Computed values

## Ba₅F₂N₄Ta (space group Amm2)
DFT-r2SCAN results
remark: has imaginary modes
lowest phonon frequency ω_min (imaginary shown as negative): -52 cm-1

## Ba₂HfS₆Ti (space group Fm3̄m)
DFT-r2SCAN results
remark: has imaginary modes
lowest phonon frequency ω_min (imaginary shown as negative): -87 cm-1
ω_max: 453 cm-1

## zinc metastannate (space group Pnma)
DFT-r2SCAN results
remark: has imaginary modes
lowest phonon frequency ω_min (imaginary shown as negative): -57 cm-1
ω_max: 736 cm-1
maximum ωLO(Γ): 736 cm-1

## CsBr2F (space group P4/mmm)
r2SCAN+rVV10 results
remark: has imaginary modes
lowest phonon frequency ω_min (imaginary shown as negative): -28 cm-1
ω_max: 323 cm-1
maximum ωLO(Γ): 299 cm-1

## CaMnMo₂O₈ (space group I4̄m2)
r2SCAN+U results
remark: has imaginary modes
lowest phonon frequency ω_min (imaginary shown as negative): -72 cm-1
ω_max: 975 cm-1

## Ca₂NiO₆Rh (space group C2/m)
r2SCAN+U results
remark: has imaginary modes
lowest phonon frequency ω_min (imaginary shown as negative): -130 cm-1

## F₈GeSn₂ (space group C2/m)
r2SCAN+rVV10 results
remark: has imaginary modes
lowest phonon frequency ω_min (imaginary shown as negative): -38 cm-1
ω_max: 647 cm-1
maximum ωLO(Γ): 647 cm-1

## antimony sulfide (space group P2₁/m)
r2SCAN+rVV10 results
remark: has imaginary modes
lowest phonon frequency ω_min (imaginary shown as negative): -101 cm-1
ω_max: 342 cm-1
maximum ωLO(Γ): 341 cm-1

## T-lanthanum cuprate (space group I4/mmm)
DFT-r2SCAN results
remark: has imaginary modes
lowest phonon frequency ω_min (imaginary shown as negative): -97 cm-1
ω_max: 720 cm-1
maximum ωLO(Γ): 720 cm-1

## BaCoO₅Sb (space group C2/c)
r2SCAN+U results
remark: has imaginary modes
lowest phonon frequency ω_min (imaginary shown as negative): -15 cm-1
ω_max: 801 cm-1
maximum ωLO(Γ): 797 cm-1

## P₃ScZn₃ (space group P6₃/mmc)
DFT-r2SCAN results
remark: has imaginary modes
lowest phonon frequency ω_min (imaginary shown as negative): -17 cm-1
ω_max: 420 cm-1
maximum ωLO(Γ): 398 cm-1

## B₂GeNi₂O₆ (space group R3̄)
r2SCAN+U+rVV10 results
remark: has imaginary modes
lowest phonon frequency ω_min (imaginary shown as negative): -112 cm-1
ω_max: 1313 cm-1
maximum ωLO(Γ): 1313 cm-1

## Ca₃Cu₂F₂O₄ (space group I4/mmm)
DFT-r2SCAN results
remark: has imaginary modes
lowest phonon frequency ω_min (imaginary shown as negative): -135 cm-1
ω_max: 699 cm-1
maximum ωLO(Γ): 699 cm-1

## CaCsPS₄ (space group P2₁/m)
r2SCAN+rVV10 results
remark: has imaginary modes
lowest phonon frequency ω_min (imaginary shown as negative): -59 cm-1
ω_max: 602 cm-1
maximum ωLO(Γ): 602 cm-1

## LaMnO₄Sr (space group Cmcm)
r2SCAN+U results
remark: has imaginary modes
lowest phonon frequency ω_min (imaginary shown as negative): -394 cm-1

## Ge₄Se₃Te (space group Pmn2₁)
r2SCAN+rVV10 results
remark: has imaginary modes
lowest phonon frequency ω_min (imaginary shown as negative): -59 cm-1
ω_max: 203 cm-1
maximum ωLO(Γ): 193 cm-1

## F₅ScSn (space group Immm)
DFT-r2SCAN results
remark: has imaginary modes
lowest phonon frequency ω_min (imaginary shown as negative): -151 cm-1
ω_max: 621 cm-1
maximum ωLO(Γ): 621 cm-1

## Cl₄GaIn (space group Pnma)
r2SCAN+rVV10 results
remark: has imaginary modes
lowest phonon frequency ω_min (imaginary shown as negative): -17 cm-1
ω_max: 396 cm-1
maximum ωLO(Γ): 396 cm-1

## Al₁₆Ru₇Zr₆ (space group Fm3̄m)
DFT-r2SCAN results
remark: has imaginary modes
lowest phonon frequency ω_min (imaginary shown as negative): -40 cm-1
ω_max: 394 cm-1

## lanthanum gallate (space group Imma)
DFT-r2SCAN results
remark: has imaginary modes
lowest phonon frequency ω_min (imaginary shown as negative): -47 cm-1
ω_max: 718 cm-1

## AgO₆VW (space group P3̄1c)
DFT-r2SCAN results
remark: has imaginary modes
lowest phonon frequency ω_min (imaginary shown as negative): -199 cm-1
ω_max: 799 cm-1

## yttrium selenate (space group R3̄c)
DFT-r2SCAN results
remark: has imaginary modes
lowest phonon frequency ω_min (imaginary shown as negative): -41 cm-1
ω_max: 1004 cm-1

## BaAg2GeS4 (space group I-42m)
DFT-r2SCAN results
remark: has imaginary modes
lowest phonon frequency ω_min (imaginary shown as negative): -12 cm-1
ω_max: 409 cm-1
maximum ωLO(Γ): 409 cm-1

## WMo2Se6 (space group P3m1)
r2SCAN+rVV10 results
remark: has imaginary modes
lowest phonon frequency ω_min (imaginary shown as negative): -9 cm-1
ω_max: 355 cm-1